Calculations on the first intermediate in the aqueous cleavage of the Al-O bond of Al(OH)2(H2O)-OSi(OH)3 (a cluster model of a silicate of Al) by two HF (3 further explicit waters, etchant at 1 mol/L, its parts already together, a path on which the metal first binds the new group; at this point: with the bond whole and a new group other than water on the metal) with ωB97M-V/SMD//B3LYP-D4 yield a Wiberg index of the Al–F bond just formed of 0.48.